| compound | method | band offset VBM(SrF2) − VBM(Bi2Se3) [eV] | band offset CBM(SrF2) − CBM(Bi2Se3) [eV] |
|---|---|---|---|
| cubic SrF2(111) grown on rhombohedral Bi2Se3(0001) | r2SCAN+rVV10 with HSE06 band edges | -3.21 | 5.64 |